| Crystal | Space group | System | Theory | Mean ¹⁹F isotropic shielding [ppm] | Site-to-site variation in ¹⁹F isotropic magnetic shielding [ppm] |
|---|---|---|---|---|---|
| Hf₇TiSn₈F₄₈ | Fm-3m | element: F | r2SCAN-L | 139 | 154 |